Calculated properties

Formula	Space group	System	Theory	Remark	Result	experimental value
HfNbN2	P-6m2	-	DFT (PBE)	-	electronic density of states near the Fermi level (within about 0.2 eV) 0.350 states/eV per atom; Fermi-surface average of vF 4.511 10⁵ m/s	-
ScTiN2	Pmmn	under uniaxial strain of -1% in the [010] direction	DFT (PBE)	-	electronic density of states near the Fermi level (within about 0.2 eV) 0.300 states/eV per atom; strain energy per atom 1.532 meV/atom; uniaxial stress σ (positive in tension) -4.629 GPa	-
KGdIr2S6	P4/mmm	-	r2SCAN meta-GGA	-	electronic density of states near the Fermi level (within about 0.2 eV) 0.768 states/eV per atom; spin polarization near the Fermi level 2.76 %	-
Ca3Hg2	P4/mbm	same cell size and shape as Sr3Hg2	r2SCAN meta-GGA	doubtful	electronic density of states near the Fermi level (within about 0.2 eV) 0.840 states/eV per atom	-
SbVTe4	P-6m2	-	DFT-LDA	-	electronic density of states near the Fermi level (within about 0.2 eV) 0.657 states/eV per atom; spin polarization near the Fermi level -21.65 %; largest local magnetic moment (spin contribution) 0.699 μ_B	-
Ni3AgIn6	P3m1	biaxially strained by -3.6% in the (11-20) plane	DFT (PBEsol)	-	electronic density of states near the Fermi level (within about 0.2 eV) 0.275 states/eV per atom; average in-plane stress (σxx + σyy)/2 (tensile > 0) -7.507 GPa	-
AuInNI	R3m	same cell size and shape as AuGaNI	r²SCAN+D3(BJ)	-	electronic density of states near the Fermi level (within about 0.2 eV) 0.522 states/eV per atom; Fermi-surface average of vF 6.004 10⁵ m/s	-
CrFe4	C2/m	under uniaxial strain of +3.6% in the [001] direction	DFT (PBEsol)	doubtful	electronic density of states near the Fermi level (within about 0.2 eV) 0.840 states/eV per atom; spin polarization near the Fermi level 25.65 %; largest local magnetic moment (spin contribution) 2.273 μ_B; strain energy per atom 13.93 meV/atom; uniaxial stress σ (positive in tension) 11.03 GPa	-
Pt3Fe	Cmmm	(001) biaxial strain, ε∥ = +4.5%, ε⊥ = 0	LDA (VWN)	-	electronic density of states near the Fermi level (within about 0.2 eV) 1.137 states/eV per atom; spin polarization near the Fermi level -36.75 %; largest local magnetic moment (spin contribution) 3.185 μ_B	unstrained Pt3Fe (Cu3Au type, Pm-3m): ordered moment 3.3 μB (for Fe, 0 K, saturation moment)
fcc Ir	Fm-3m	-	SCAN	-	electronic density of states near the Fermi level (within about 0.2 eV) 0.776 states/eV per atom; Fermi-surface average of vF 8.676 10⁵ m/s	-
Cu3Co2Ni	P-3m1	-	r2SCAN meta-GGA	-	electronic density of states near the Fermi level (within about 0.2 eV) 0.631 states/eV per atom; spin polarization near the Fermi level -46.55 %; largest local magnetic moment (spin contribution) 1.919 μ_B	-
Pd2Ni2SiGe3	Pm	under uniaxial strain of +3% in the [100] direction	DFT (PBEsol)	-	electronic density of states near the Fermi level (within about 0.2 eV) 0.356 states/eV per atom; uniaxial stress σ (positive in tension) 2.484 GPa	-